Q: What does DFT-r2SCAN give for Y₂Mo₄Ga₃C₃ [#15]?
A: The Y 4d contribution to N(EF) in states per eV per Y atom is 0.37, the Mo 4d contribution to N(EF) in states per eV per Mo atom is 0.80, the Ga 4s contribution to N(EF) in states per eV per Ga atom is 0.020, the Ga 4p contribution to N(EF) in states per eV per Ga atom is 0.18 and the C 2p contribution to N(EF) in states per eV per C atom is 0.078.